Simulation summary

Calculations on Au3Mg in I4/mmm, tetragonal with r2SCAN yield a bulk modulus of 126 GPa. With MACE-MPA-0 (machine-learned potential), we obtain for Fe2Co2Pd3 in R3m, rhombohedral a bulk modulus of 151 GPa. Calculations on Ti3Ru2Al in P4/mmm, tetragonal with HSE06 yield a bulk modulus of 194 GPa. Calculations on CoCu in C2, monoclinic with SevenNet-0 (machine-learned potential) yield a bulk modulus of 164 GPa. With SevenNet-0 (machine-learned potential), we obtain for BaAgSeF in P4/nmm a bulk modulus of 46 GPa. Calculations on CsCl-type ReAl with CHGNet 0.3.0 (machine-learned potential) yield a bulk modulus of 198 GPa. Calculations on bismuth trisulfide in P2_1/m, monoclinic with r2SCAN yield a bulk modulus of 22 GPa. In the lab, Bi2S3 (Pnma) shows a bulk modulus of 36.6 GPa. Calculations on RbO4Cl in P42/nmc with PBEsol yield a bulk modulus of 15 GPa. In the lab, RbO4Cl (Pnma) shows a bulk modulus of 17.1 GPa. With PBEsol, we obtain for Sc2CoIn8 in P4/mmm, tetragonal a bulk modulus of 74 GPa. Calculations on Ge20H46N2O2Zn2 in P-1 with rVV10 yield a bulk modulus of 9 GPa. With HSE06, we obtain for V2WNb2 in R-3m, rhombohedral a bulk modulus of 211 GPa. Calculations on LaCu5 in F-43m with HSE06 yield a bulk modulus of 89 GPa.